crystal & case & functional & energy change of the cation on relaxation from the neutral geometry [eV] \\
\hline
gaseous Se(vinyl)2 & name: divinylselenium & ωB97M-V//ωB97X-D3(BJ) & -0.24 \\